Bi3ScO6 in No. 14, conduction-band electrons | HSE06+SOC | Seebeck coefficient at 900 K (doping 1e+18 per cm³): -658 μV/K | Seebeck coefficient at 900 K (doping 1e+19 per cm³): -461 μV/K | Seebeck coefficient at 900 K (doping 1e+20 per cm³): -278 μV/K | Seebeck coefficient at 900 K (doping 1e+21 per cm³): -148 μV/K